Calculated properties

[r²SCAN shifted to the HSE06 gap] orthorhombic barium uranate (Pbcm, #57): direct absorption onset at α = 1 μm⁻¹ = 4.42 eV, calculated excess of the optical onset over the energy gap = 0.38 eV, direct absorption onset at α = 10 μm⁻¹ = 4.71 eV, direct absorption coefficient at 589 nm = 0.00 per μm, maximum theoretical PV efficiency for a 0.5-micrometer-thick absorber (direct absorption only) = 0.0 %
[r²SCAN+U] triclinic nickel metavanadate: Pugh ratio (K/G) = 1.77, vl = 6.59 km/s, vt = 3.74 km/s, average sound speed v_avg = 4.16 km/s, θD = 560 K, minimum lattice contribution to the thermal conductivity = 1.6 W m⁻¹ K⁻¹
[DFT-r2SCAN] cubic LaAg3Ti4O12 (Im-3, #204): ΔHf = -2.5 eV per atom
[DFT-r2SCAN] tetragonal Ba2AuZn3Al4 (P-4m2, #115): unscreened free-carrier plasma energy ħω_p = 4.85 eV, lowest unscreened intraband plasma energy over electric-field directions = 3.83 eV, energy of the lowest-lying plasmon = 11.22 eV, plasmonic quality factor −ε1/ε2 at 633 nm = 0.17, solar absorptivity of the opaque material = 38 %, luminous transmittance of a 10 nm thick film = 26 %
[DFT-r2SCAN] tetragonal Ca2HfPt7As3 (I-4m2, #119): average QTAIM charge of Ca = 1.46 e, average QTAIM charge of Hf = 2.03 e, average QTAIM charge of Pt = -0.66 e, average QTAIM charge of As = -0.11 e
[r²SCAN+rVV10] HgO (P3221): G-modulus = 16.5 GPa, elastic modulus = 44.4 GPa, Poisson's ratio = 0.34, density = 11.2 g/cc, B = 46.2 GPa, universal elastic anisotropy index = 0.56; vs experiment: density 11.14 g/cm³ (trigonal); HgO (Pnma): bulk modulus 44 GPa
[r²SCAN+rVV10] monoclinic RbBiCl4 (C2/c, #15): occupied Cl 3p band centre relative to the VBM = -1.60 eV
[DFT-r2SCAN] monoclinic Rh3Pd2Pt3 (C2/m, #12): magnetic transition temperature (MFA) = 418 K, ΘCW = 359 K
[DFT-r2SCAN] orthorhombic InGa5 (Cmmm, #65): R at λ = 450 nm = 92 %, R at λ = 550 nm = 92 %, R at λ = 633 nm = 91 %, R at λ = 650 nm = 91 %
[DFT-r2SCAN] trigonal BaMnPtO6 (P312, #149): average volume per atom = 14 Å³ per atom
[r²SCAN+rVV10] trigonal C7H10Cl3NO4 (P31, #144): average volume per atom = 11 Å³ per atom
[DFT-r2SCAN] monoclinic La2WMoC3 (Cm, #8): DOS at EF with SOC = 0.31 per eV per atom
[DFT-r2SCAN] collinsite (Ca2Mg(PO4)2·2H2O): average QTAIM charge of Ca = 1.66 e, average QTAIM charge of Mg = 1.78 e, average QTAIM charge of H = 0.65 e, average QTAIM charge of P = 3.86 e, average QTAIM charge of O = -1.54 e
[DFT-r2SCAN] monoclinic Ra2GdAg5S6 (C2/m, #12): Vzz(Ra) = -5.44 ×10²¹ V/m², electric field gradient asymmetry η at the radium nucleus = 0.86, Vzz(Gd) = 6.13 ×10²¹ V/m², electric field gradient asymmetry η at the gadolinium nucleus = 0.48, abs(CQ) for Gd = 188 MHz, maximum gadolinium nuclear quadrupole resonance (NQR) frequency = 97.6 MHz
[DFT-r2SCAN] trigonal FrCu3O2 (P-3m1, #164): calculated Eg = 1.6 eV
[DFT-r2SCAN] hexagonal YFe3Ga2 (P6/mmm, #191): CIELAB lightness L* = 78, color coordinate a* = -1, b* = 5, CIE 1976 a,b chroma = 5